First-principles data

PBEsol predicts that the band of the Si-C stretch of CH2 bonded to C and Si (mixed with the skeletal bend at Si bonded to C, two Cl and O; one mode per cell) at the reacting site after the step O-H* + Si(nPr)Cl3 → O-Si(nPr)Cl2* + HCl on SiO2 (amorphous, surface OH: 4.1 nm⁻²) (1.5 nm² cell) (remark: not checked against measurements; one small patch, and a learned potential made the glass; the product may have lower forms) has a per-cell infrared absorption intensity for light polarized normal to the surface of 1.4 km/mol.
rev-vdW-DF2 predicts that the band of the Si-H stretch of SiH2 bonded to C and Ge (2 modes per cell) at the reacting site after the step SiH3CH3(g) → SiH2CH3* + H* (at the two atoms of one dimer (bare Si and bare Ge)) on clean Si(001)-2×1 (2.4 nm² cell) (remark: not checked against measurements; the product may have lower forms) has a per-cell infrared absorption intensity for light polarized normal to the surface of 25 km/mol.